DFT results

Task: estimate the r2SCAN+rVV10 result for La4Ge4Br (I-4m2).
Answer: crystallographic density D_x 6.13 g/cm3, energy relative to competing phases 56 meV atom⁻¹, energy of cohesion 4.96 eV atom⁻¹ and density of states at the Fermi level 0.43 per eV per atom

Task: estimate the r2SCAN meta-GGA result for LaLuZn2 (Fm-3m).
Answer: crystallographic density D_x 7.75 g/cm3, energy relative to competing phases 42 meV atom⁻¹, energy of cohesion 3.11 eV atom⁻¹ and density of states at the Fermi level 1.14 per eV per atom

Q: What does r2SCAN+rVV10 give for marcasite-type iron diselenide?
A: The crystallographic density D_x is 7.28 g/cm3 and the energy of cohesion is 3.78 eV atom⁻¹.
Measurements on FeSe2 (Pnnm) find a density of 7.134 g/cm³ (ferroselite, 298 K, X-ray cell volume).

Q: What does r2SCAN meta-GGA give for K2HgP2O7 (C2/c)?
A: The crystallographic density D_x is 4.41 g/cm3, the energy relative to competing phases is 2 meV atom⁻¹ and the energy of cohesion is 4.53 eV atom⁻¹.

Task: estimate the r2SCAN meta-GGA result for L12 Pt3Zn (Pm-3m).
Answer: crystallographic density D_x 18.29 g/cm3, energy relative to competing phases -11 meV atom⁻¹, energy of cohesion 4.99 eV atom⁻¹ and density of states at the Fermi level 0.91 per eV per atom

Task: estimate the vdW-DF-cx result for BaCaSnS4 (I-4).
Answer: crystallographic density D_x 3.63 g/cm3

Task: estimate the r2SCAN+rVV10 result for Rh3Ga5 (P-1).
Answer: crystallographic density D_x 9.22 g/cm3, energy relative to competing phases -13 meV atom⁻¹, energy of cohesion 4.72 eV atom⁻¹ and density of states at the Fermi level 0.24 per eV per atom

Q: What does r2SCAN meta-GGA give for CsOH (Cmc21)?
A: The crystallographic density D_x is 4.47 g/cm3, the energy relative to competing phases is -166 meV atom⁻¹ and the energy of cohesion is 3.36 eV atom⁻¹.

Q: What does vdW-DF-cx give for Ge2As2Te2Se3 (P-3m1)?
A: The crystallographic density D_x is 6.02 g/cm3.

Q: What does r2SCAN+rVV10 give for Ti2CO2 MXene?
A: The crystallographic density D_x is 4.30 g/cm3 and the energy of cohesion is 6.94 eV atom⁻¹.

Q: What does r2SCAN meta-GGA give for CuIn (P213)?
A: The crystallographic density D_x is 8.60 g/cm3, the energy of cohesion is 3.04 eV atom⁻¹ and the density of states at the Fermi level is 0.158 per eV per atom.

Task: estimate the r2SCAN meta-GGA result for PbCN2 (C2/m).
Answer: crystallographic density D_x 6.05 g/cm3, energy relative to competing phases 72 meV atom⁻¹ and energy of cohesion 4.94 eV atom⁻¹
When PbCN2 (Pnma) is measured, the density is 6.8 g/cm³.

Q: What does r2SCAN meta-GGA give for K4HI3 (R3m)?
A: The crystallographic density D_x is 2.59 g/cm3 and the energy of cohesion is 2.49 eV atom⁻¹.

Q: What does r2SCAN+rVV10 give for KCuTe2 (P4/mbm)?
A: The crystallographic density D_x is 4.80 g/cm3, the energy relative to competing phases is 67 meV atom⁻¹ and the energy of cohesion is 3.03 eV atom⁻¹.

Q: What does r2SCAN meta-GGA give for Ba3WO5I2 (Imm2)?
A: The crystallographic density D_x is 5.68 g/cm3, the energy relative to competing phases is 77 meV atom⁻¹ and the energy of cohesion is 5.45 eV atom⁻¹.

Task: estimate the r2SCAN meta-GGA result for Ti3Tc (Fm-3m).
Answer: crystallographic density D_x 6.28 g/cm3, energy relative to competing phases 81 meV atom⁻¹, energy of cohesion 5.32 eV atom⁻¹ and density of states at the Fermi level 1.07 per eV per atom

Task: estimate the r2SCAN+rVV10 result for YBiTe6 (Amm2).
Answer: crystallographic density D_x 7.20 g/cm3, energy relative to competing phases 54 meV atom⁻¹, energy of cohesion 3.31 eV atom⁻¹ and density of states at the Fermi level 0.29 per eV per atom

Q: What does rev-vdW-DF2 give for Na3PbF6 (R3)?
A: The crystallographic density D_x is 4.27 g/cm3 and the density of states at the Fermi level is 0.278 per eV per atom.

Task: estimate the DFT (PBEsol) result for Y2RhHg (Fm-3m).
Answer: crystallographic density D_x 9.13 g/cm3 and density of states at the Fermi level 0.67 per eV per atom

Q: What does r2SCAN+rVV10 give for tungsten oxytribromide (P-1)?
A: The crystallographic density D_x is 5.86 g/cm3 and the energy of cohesion is 4.22 eV atom⁻¹.
Experiment gives WOBr3 (phase not stated) a density of 5.87 g/cm³.

Task: estimate the r2SCAN meta-GGA result for LaNi2Bi2 (P4/nmm).
Answer: crystallographic density D_x 10.15 g/cm3, energy relative to competing phases 99 meV atom⁻¹, energy of cohesion 3.98 eV atom⁻¹ and density of states at the Fermi level 0.42 per eV per atom

Q: What does r2SCAN+rVV10 give for potassium diiodoaurate (I4/mcm)?
A: The crystallographic density D_x is 5.37 g/cm3, the energy relative to competing phases is 55 meV atom⁻¹ and the energy of cohesion is 2.73 eV atom⁻¹.

Q: What does r2SCAN meta-GGA give for zirconium dioxide (Pnma)?
A: The crystallographic density D_x is 5.71 g/cm3, the energy relative to competing phases is 27 meV atom⁻¹ and the energy of cohesion is 7.51 eV atom⁻¹.
As measured, ZrO2 (baddeleyite, P21/c) has a density of 5.82 g/cm³ (mineral). As measured, ZrO2 (monoclinic, P21/c) has a cohesive energy of 7.562 eV per atom (0 K).

Task: estimate the r2SCAN+rVV10 result for AcGaSi (P-6m2).
Answer: crystallographic density D_x 7.42 g/cm3, energy relative to competing phases 7 meV atom⁻¹, energy of cohesion 4.62 eV atom⁻¹ and density of states at the Fermi level 0.27 per eV per atom

Task: estimate the r2SCAN meta-GGA result for sodium pertechnetate (P4/nbm).
Answer: crystallographic density D_x 3.10 g/cm3, energy relative to competing phases 128 meV atom⁻¹ and energy of cohesion 4.77 eV atom⁻¹

Task: estimate the r2SCAN meta-GGA result for Sc6IrTe2 (P-62m).
Answer: crystallographic density D_x 5.98 g/cm3, energy relative to competing phases 8 meV atom⁻¹, energy of cohesion 4.89 eV atom⁻¹ and density of states at the Fermi level 0.93 per eV per atom

Task: estimate the r2SCAN+U result for Li2NiCrO4 (Cmmm).
Answer: crystallographic density D_x 4.77 g/cm3 and energy relative to competing phases 109 meV atom⁻¹

Task: estimate the vdW-DF3-opt2 result for Cd2PtTe2Br4 (R-3m).
Answer: crystallographic density D_x 6.46 g/cm3

Q: What does r2SCAN+rVV10 give for NaSnSe2 (R-3m)?
A: The crystallographic density D_x is 5.06 g/cm3, the energy relative to competing phases is 39 meV atom⁻¹, the energy of cohesion is 3.29 eV atom⁻¹ and the density of states at the Fermi level is 0.49 per eV per atom.

Task: estimate the DFT (PBEsol) result for HfMoTc2 (Fm-3m).
Answer: crystallographic density D_x 12.48 g/cm3 and density of states at the Fermi level 0.38 per eV per atom

Q: What does r2SCAN meta-GGA give for Zn2BeH2F4 (C2)?
A: The crystallographic density D_x is 3.37 g/cm3, the energy relative to competing phases is 55 meV atom⁻¹ and the energy of cohesion is 3.64 eV atom⁻¹.

Q: What does r2SCAN meta-GGA give for Os2BeAl (Fm-3m)?
A: The crystallographic density D_x is 14.04 g/cm3, the energy relative to competing phases is 250 meV atom⁻¹, the energy of cohesion is 6.04 eV atom⁻¹ and the density of states at the Fermi level is 0.72 per eV per atom.